[DFT (r2SCAN)] Ga-Zn-O in the amorphous phase (Ga:Zn at. ratio 5:1), Ga atom (bonded to 4 O; to 5 O without the defect; 2.20 Å from the defect) at an O vacancy (charge +2; the missing O was bonded to 4 Ga; nearest metals Ga at 1.9 Å, Ga at 2.1 Å, Ga at 2.2 Å, Ga at 2.4 Å and Ga at 3.6 Å) (remark: such values missed their lab check; a learned potential made the glass): C_Q(⁷¹Ga) = 23.3 MHz, EFG asymmetry parameter η = 0.53